wurtzite-derived Zn2SbN3 (space group Cmc21) | DFT-r2SCAN | V/N 12.9 Å^3/atom
SrSb2SnO6 (space group R3) | DFT (LDA) (remark: doubtful: it relaxed to a cell whose proportions differ from the given one's by over 8%) | V/N 14.8 Å^3/atom
Pb3CdTe4 (space group Cmmm) | DFT-PBEsol | V/N 31.7 Å^3/atom
IrPt3 (space group Pmmm) | DFT-PBEsol | V/N 14.8 Å^3/atom
La2Zn2PSbO2 (space group P4mm) | GAM | V/N 20.7 Å^3/atom
ditantalum silicide (space group I4/mcm), -1.2% strain applied along the [100] axis | DFT-r2SCAN | V/N 15.9 Å^3/atom
Cd4STeSe2 (space group Pc) | DFT-HSE06 | V/N 29.5 Å^3/atom
BaNiZnF6 (space group P312) | rMS-RPBEl | V/N 16.2 Å^3/atom